Calculated properties

fcc Au / MACE-MPA-0 (machine-learned potential) / K0 135 GPa; vs expt.: bulk modulus 171 GPa (fcc, 298 K, from elastic constants)
ordered AlP0.5As0.5 [R3m, rhombohedral] / PET-OMat-S+D3(BJ) (machine-learned potential) / K0 81 GPa
Ag2 Ge1 Mg1 Te4 [I-4, tetragonal] / PET-MAD-S 1.6 (machine-learned potential) / K0 42 GPa
Ca1 La2 Se4 [I-42d, tetragonal] / GGA-PBEsol / K0 64 GPa
PbNbO3 [Pm-3m] / MACE-MPA-0 (machine-learned potential) / K0 176 GPa
B2 Ga1 N2 P1 [P3m1, trigonal] / MACE-MPA-0 (machine-learned potential) / K0 199 GPa
CuAu-ordered GaP0.5As0.5 / LDA / K0 79 GPa
NaCl-type YAs / GGA-PBE / K0 76 GPa
AsSe [Fm-3m], on the lattice of AsTe / GGA-PBE / K0 29 GPa
Ge2OF5 [C2/m] / SevenNet-0 (machine-learned potential) / K0 64 GPa
Pt5 Sr2 Zn5 [Amm2, orthorhombic] / PET-OMAD-S (machine-learned potential) / K0 114 GPa
ordered Sn0.2Si0.8C [P3m1, trigonal] / SevenNet-l3i5 (machine-learned potential) / K0 199 GPa
zinc-blende InP [F-43m] / SevenNet-l3i5 (machine-learned potential) / K0 65 GPa; vs expt.: bulk modulus 72.9 GPa
ordered GaP0.25Sb0.75 [P-43m, cubic] / GGA-PBEsol / K0 57 GPa
La3YC [Pm-3m] / PET-MAD-S 1.6 (machine-learned potential) / K0 36 GPa
Mg2 N4 Si1 Sn1 [I-4, tetragonal] / PET-OMat-S+D3(BJ) (machine-learned potential) / K0 149 GPa
Al1 Ga1 In2 O6 [R3, rhombohedral] / GGA-PBEsol / K0 195 GPa
Pb2CGe [P-4m2] / r²SCAN / K0 58 GPa
Pb1 Se2 Sn1 [R-3m, rhombohedral], same cell size and shape as PbSnS2 / PET-OMat-S (machine-learned potential) / K0 76 GPa
bcc Rb / r²SCAN / K0 3 GPa; vs expt.: bulk modulus 2.6 GPa (cubic, 298 K)
Al6 As6 Ga1 Sb1 [R3m, rhombohedral] / PET-OMat-S+D3(BJ) (machine-learned potential) / K0 68 GPa
ordered Zn0.25Cd0.75S [P-43m, cubic] / WC / K0 68 GPa
Sc3InAl2N6 [Cm] / PET-OMAD-S (machine-learned potential) / K0 152 GPa
N7 Ti6 Zr1 [C2/m, monoclinic] / GFN1-xTB (tight binding) / K0 230 GPa